Simulation summary

hydroxylated α-Al₂O₃(0001) surface with 15.3 bridging OH groups per nm², C atom (in a molecule with no bond to the surface; bonded to H, 2 C and Co; one of 5 alike) of intact adsorbed CoCp(CO)2, adsorbed at an areal density of 0.73/nm² | PBEsol ΔSCF on r2SCAN+rVV10 geometries (remark: not checked against measurements) | core-level C 1s binding-energy shift (relative to C bonded to H, 2 C and Co in gaseous CoCp(CO)2): -0.94 eV
polar orthorhombic (Pca21) HfO2 with Si on 6.25% of the cation sites and Ti on 6.25% of the cation sites, stress-free, one quasi-random Hf28Si2Ti2O64 cell | r2SCAN (remark: the polar phase is strongly distorted) | mean static dielectric constant at fixed strain: 28.3 | static relative permittivity εr along the long axis a at constant strain: 19.0 | κ along b (static, fixed strain): 29.2 | static dielectric tensor component ε33 at fixed strain, with 3 along the polar axis c: 36.6
added fluorine atom in amorphous Ta₄N, in one cell, at the highest saddle of the easiest endless path, with nearby atoms Ta 2.15, Ta 2.17, Ta 2.23, Ta 2.30 Å away | r2SCAN (remark: a learned potential made the glass) | imaginary vibrational frequency of F in the fixed host, lowest of three modes: 16 cm^-1 | F vibrational frequency (host atoms fixed, middle of three modes): 271 cm^-1 | ν_max of the three F modes (host fixed): 419 cm^-1
amorphous In-Zn mixed oxide with a molar In-to-Zn ratio of 1:2, O atom (bonded to 3 In and 1 Zn; 3.25 Å from the defect) at interstitial H (charge +1; as a hydroxyl; nearest metals Zn at 2.4 Å, Zn at 2.4 Å, Zn at 2.5 Å, Zn at 2.6 Å and In at 2.8 Å) | r2SCAN (remark: such values missed their lab check; a learned potential made the glass) | ¹⁷O quadrupole coupling constant (C_Q): -2.21 MHz | asymmetry parameter of the nuclear quadrupole interaction: 0.73
cyclo[CH₂CH₂CH₂CH₂CH₂CH₂]* on Mo/Si-terminated MoSi₂ (110) (tetragonal phase) | detailed balance with unit sticking on r2SCAN+rVV10//rev-vdW-DF2 (remark: the same calculation in rev-vdW-DF2 missed its lab check on binding energies) | log10(kd/s⁻¹) for desorption at 200 °C: 8.5 | log10(kd/s⁻¹) for desorption at 300 °C: 9.7 | log10(kd/s⁻¹) for desorption at 400 °C: 10.5
first transition structure in the reaction where NH₃ cleaves the Si–N bond of Si(OH)₃–NH₂ (a molecular model of silicon nitride) in water, 3 further explicit waters, etchant at 1 mol/L, associative path; at this point: Si-N forms | ωB97M-V/SMD//B3LYP-D4 | WBI of the Si–N bond to the leaving group: 0.47 | IAO-derived charge of the silicon center: 1.84 e | leaving-nitrogen IAO charge: -0.77 e | forming-bond Si–N Wiberg index: 0.16
Al(CH₃CH(CH₂)CH₃)2(Me-amd)/RuAl(110) (Al/Ru-terminated), Me-amd: N,N'-dimethylacetamidinate | detailed balance with unit sticking on rev-vdW-DF2 (remark: this method missed its lab check on binding energies) | log10(kd/s⁻¹) for desorption at 200 °C: -6.5 | log10(kd/s⁻¹) for desorption at 300 °C: -1.5 | log10(kd/s⁻¹) for desorption at 400 °C: 1.9
amorphous In-Zn mixed oxide with a molar In-to-Zn ratio of 1:1, Zn atom (bonded to 4 O at 1.96 to 2.08 Å), defect-free, melt-quenched sample 5 | r2SCAN (remark: such values missed their lab check; a learned potential made the glass) | zinc-67 quadrupolar coupling C_Q: -15.5 MHz | asymmetry parameter of the nuclear quadrupole interaction: 0.65
tetragonal ordered AlSb₀.₅As₀.₅ (P4̄m2, tetragonal), H on the Sb site, chemically ordered alloy, growth conditions giving the lowest formation energy, Δμ(H) = -0.71 eV, Δμ(Sb) = -0.48 eV with respect to elemental H and Sb | r2SCAN+rVV10 with HSE06 band edges (remark: not checked against measurements) | formation energy E_f of the defect with charge +2 for a Fermi level at the top of the valence band: 2.03 eV | formation energy E_f of the defect with charge +1 for a Fermi level at the top of the valence band: 2.40 eV | formation energy E_f of the defect with charge 0 for a Fermi level at the top of the valence band: 2.49 eV | formation energy E_f of the defect with charge -1 for a Fermi level at the top of the valence band: 3.99 eV | formation energy E_f of the defect with charge -2 for a Fermi level at the top of the valence band: 5.39 eV | defect formation energy with EF halfway between the VBM and CBM: 2.49 eV
amorphous InGaZnO_x (In/Ga/Zn molar ratio 1/3/6), O atom (bonded to 3 Ga; 3.57 Å from the defect) at an O vacancy (charge 0; the missing O was bonded to 1 In, 1 Ga and 2 Zn; nearest metals Zn at 1.6 Å, Zn at 1.7 Å, In at 2.2 Å, Ga at 2.4 Å and Zn at 2.8 Å) | LAK on r2SCAN geometries (remark: such values missed their lab check; a learned potential made the glass) | ¹⁷O quadrupole coupling constant (C_Q): 4.29 MHz
C (Fd-3m), Al on C's site next to N on C's site, charge +1, spin 1/2, about Cs symmetry, nucleus: N with 3 C at 1.50 to 1.51 Å and 1 Al at 1.76 Å, part of the defect, 2.9 Å from the atom with the most spin | HSE06 (remark: probably depends on the cell's size) | principal component of A(¹⁴N) with the smallest absolute value: -0.52 MHz | principal component of A(¹⁴N) with the second-largest magnitude: -1.33 MHz | largest-magnitude principal component of the nitrogen-14 hyperfine interaction: -1.46 MHz | core polarisation term of the ¹⁴N isotropic HFCC: -0.21 MHz
V_P-F complex near the interface of coherently strained In₀.₅Ga₀.₅As on InP(001), 2.3 Å from interface 1 on the InP side | HSE06 (remark: one site in one model; not checked against measurements) | binding energy of F relative to a free F atom (positive if bound), charge state +2 before and after binding: 5.40 eV | binding energy of F relative to a free F atom (positive if bound), charge state +1 before and after binding: 4.35 eV | binding energy relative to an isolated F atom (positive if bound) with the Fermi level at the valence band maximum of In₀.₅Ga₀.₅As: 4.92 eV | binding energy relative to an isolated F atom with the Fermi level at midgap of In₀.₅Ga₀.₅As (positive = bound): 4.66 eV